First-principles data

Formula  Case  Method  on-site IFC of I (softest axis) [eV/Å²]  on-site IFC of I (intermediate axis) [eV/Å²]  on-site IFC of I (stiffest axis) [eV/Å²]
c-Si  substitutional I, charge +2, 1 unpaired electron  r²SCAN  3.5  3.5  4.4